Calculated properties

[GGA-PBEsol] cubic TiN (Fm-3m), Cu randomly substituted for Ti, 12.0 per 100 lattice sites, or 24% of the Ti sites: shortest distance from Cu to the nearest Cu = 2.51 Å, shortest distance from Cu to the nearest Ti = 2.53 Å, shortest distance from Cu to the nearest N = 1.86 Å, shortest distance from Ti to the nearest Ti = 2.88 Å, shortest distance from Ti to the nearest N = 1.85 Å, shortest distance from N to the nearest N = 2.67 Å